[r2SCAN+rVV10] AlBNP [C2/m], at 5 GPa: unit-cell edge length a = 12.12 angstrom, cell length b = 3.195 angstrom, length of lattice vector c = 5.564 angstrom, calculated density = 2.827 g/cm^3, average nearest-neighbor distance ⟨dNN⟩ = 1.658 angstrom, shortest Al nearest-neighbour distance = 1.863 angstrom